atomic S adsorbed on bare Mo(110) (coverage 0.89 per nm²) was studied in vdW-DF2, where its length of the shortest adsorbate-to-surface S-Mo bond equals 2.45 Å. MeSH adsorbed on bare β-Mo2N(001) (coverage 0.69 per nm², intact) was studied in RPBE (remark: the surface is metastable, as it has a lower form; at best metastable, as a reacted form is lower in r2SCAN+rVV10), where its length of the shortest adsorbate-to-surface S-Mo bond equals 2.56 Å.